Computed values

At the r2SCAN+rVV10 level, YScO3 (110) on Sb2Te3 (0001) shows an ideal work of separation (W_sep) of 0.35 J/m2, a closest atomic contact across the interface of 3.08 Å and an interface dipole (ID) of -0.23 eV.

According to r2SCAN+rVV10, Ir(111) on ZnTiO3(10−14) (ilmenite structure) has an interfacial distance of 1.58 Å.

According to r2SCAN+rVV10, P63/mmc V2AlC(0001) on C2/m Sb2AsS2(20-1) has a closest atomic contact across the interface of 2.31 Å and an interface dipole (ID) of 0.52 eV.

According to r2SCAN+rVV10 with HSE06 band edges, a Ho (10-11)/SrZrN2 (10-14) Schottky contact (remark: this method failed a lab check: a barrier's change between two metals on one substrate; 4f levels left out) has an Ec − EF at the interface of -0.29 eV and an EF − Ev at the interface of 1.44 eV.

At the r2SCAN+rVV10 level, a RhTe2 contact to monolayer MoS2 shows a work of separation without relaxation of 0.335 J/m2, an interlayer distance of 3.316 Å, a contact work function of 5.159 eV and a vacuum level shift on adding the 2D layer of -0.142 eV.

According to r2SCAN meta-GGA, Ge substituting for Si at the WSi2(110)/Si(111) interface (1.95×10¹⁴ per cm²) (remark: the contact is strongly strained; an idealized interface; this method failed its lab check) has an E(impurity at interface) − E(impurity in bulk Si) of -0.04 eV, a dopant energy at the interface relative to that in bulk WSi2 of -0.93 eV and a solute partitioning energy from silicon into WSi2 of 0.88 eV.

According to r2SCAN+rVV10, Ni (111) deposited on MgTiO3 (10−14) has an interfacial distance of 1.50 Å.

According to r2SCAN+rVV10 with HSE06 band edges, the cubic CdSe (100)/NiO (100) interface has a hole barrier from CdSe into NiO of 0.57 eV and an electron barrier from NiO into CdSe of -2.67 eV.

At the r2SCAN with HSE06 band edges level, the TiB2/AlN (0001) interface (remark: this method failed its lab check) shows an Ec − EF at the interface of 3.07 eV and an EF − Ev at the interface of 2.54 eV.

According to r2SCAN+rVV10, C2/m CuAl(11-2) on Fd-3m C(110) has a closest atomic contact across the interface of 2.03 Å.

According to r2SCAN with hybrid band edges, an amorphous Be0.6Zr0.4O1.4 gate dielectric on 4H-SiC (remark: a learned potential made the glass; this method failed a lab check: barrier for electrons) has a conduction band offset (Be0.6Zr0.4O1.4 relative to 4H-SiC) of 0.929 eV.

According to r2SCAN+rVV10 with HSE06 band edges, the Si (111)/La2GeI2 (0001) interface has a hole barrier from Si into La2GeI2 of -0.11 eV and an electron barrier from La2GeI2 into Si of 0.37 eV.

At the r2SCAN with HSE06 band edges level, amorphous HfO2 covered by crystalline Ni3Ti, with 2 interfacial O atoms per nm² (remark: a learned potential made the glass; doubtful) shows an EF − Ev at the interface of 3.858 eV.

At the r2SCAN+rVV10 with HSE06 band edges level, the MgGeP2 (110)/CsICl2 (11-20) interface shows a hole barrier from MgGeP2 into CsICl2 of 1.63 eV and an electron barrier from CsICl2 into MgGeP2 of 0.51 eV.

According to r2SCAN+rVV10, monolayer HfSe2 on NiSi2(110) has a work of separation without relaxation of 0.362 J/m2, an interlayer distance of 3.208 Å, a contact work function of 4.873 eV and a vacuum level shift on adding the 2D layer of 0.167 eV.

At the r2SCAN with HSE06 band edges level, the PdCu/α-Ga2O3 (0001) interface (remark: this method failed its lab check) shows an Ec − EF at the interface of 1.90 eV and an EF − Ev at the interface of 2.73 eV.

At the r2SCAN+rVV10 level, HfRu (111) on MgB7 (001) shows a closest atomic contact across the interface of 2.08 Å and an interface dipole (ID) of -0.12 eV.

At the r2SCAN+rVV10 level, Hf2Te (001) on Ag3AsSe3 (11-20) shows a closest atomic contact across the interface of 2.69 Å and an interface dipole (ID) of -1.23 eV.

According to r2SCAN+rVV10, Ba2OTe (001) on CaF2 (110) has an ideal work of separation (W_sep) of 0.37 J/m2, a closest atomic contact across the interface of 2.80 Å and an interface dipole (ID) of 0.53 eV.

According to r2SCAN+rVV10, P-3m1 Tm2O2S(0001) on Fm-3m BaF2(111) has an ideal work of separation (W_sep) of 0.67 J/m2, a closest atomic contact across the interface of 2.13 Å and an interface dipole (ID) of 1.30 eV.

According to r2SCAN with HSE06 band edges, the Pd3Sn/4H-SiC (000-1) interface (remark: this method failed its lab check) has an Ec − EF at the interface of 1.23 eV and an EF − Ev at the interface of 1.90 eV.

According to r2SCAN+rVV10, YbIn (110) on Mg2Ge (110) has a closest atomic contact across the interface of 2.86 Å and an interface dipole (ID) of -0.02 eV.

According to r2SCAN+rVV10 with HSE06 band edges, the cubic La2O3 (110)/InGaP2 (112) [zincblende (110)] interface has a hole barrier from La2O3 into InGaP2 of -2.45 eV and an electron barrier from InGaP2 into La2O3 of 0.67 eV.

At the r2SCAN meta-GGA level, Ti on amorphous HfSiO4 (remark: a learned potential made the glass) shows a vacuum WF of the gate electrode with the dielectric removed of 3.510 eV and an ideal work of separation with unrelaxed surfaces of 3.519 J/m2.